Computed values

| formula | theory | remark | forward barrier E<sub>a</sub>,fwd, referenced to the adsorbed reactant [eV] |
|---|---|---|---|
| *BF<sub>2</sub> → *BF + *F over Ru(0001) | rev-vdW-DF2 | this method missed its lab check | 0.71 |
| the reaction cyclo[BBB]* → BBB* on Mo(321) | RPBE//rev-vdW-DF2 | - | 0.15 |